Calculated properties

Q: What does r2SCAN give for In5Al2As4P3 (R3m)?
A: The orientationally averaged effective hole mass (harmonic average) is 0.182 m0.